Simulation summary

[PBE] In5GaAs6 (Pm, #6): length of lattice vector a = 7.500 Å, unit-cell parameter b = 4.324 Å, cell parameter along the c axis = 10.60 Å, lattice parameter β (conventional cell) = 90.04 °
[PBEsol] rhombohedral NaNbO3 (R3c, #161): static dielectric constant κ = 52.2 [experiment: NaNbO3 (perovskite, Pbcm): static permittivity 350]
[PBEsol] InAuAl2P4 (Pmm2, #25): average DOS within approximately ±0.4 eV of the Fermi level = 0.358 states/eV per atom
[PBE+D3(BJ)] HfSSe (P3m1, #156), under +1.5% of biaxial strain in the (0001) plane: length of lattice vector a = 3.715 Å, cell parameter along the c axis = 5.888 Å